Calculated properties

Hf/Ru(0001) (single adatom, 1 ML H in fcc hollows) | r²SCAN+rVV10 (remark: this method missed its lab check on metal adatoms; one such structure, met by chance) | adsorption energy vs. the gas-phase atom in the incorporated or restructured geometry -6.414 eV
α-Al<sub>2</sub>O<sub>3</sub> (R-3c), Cl<sub>O</sub>-F<sub>O</sub> pair, charge +1, spin 1/2, about C1 symmetry, nucleus: Al with 4 O at 1.77 to 2.01 Å and 1 Cl at 2.18 Å, 2.56 Å from the atom with the most spin | PBEsol on HSE06 geometries (remark: this charge is never the stable one) | atomic spin population (Voronoi partitioning) 0.212 electrons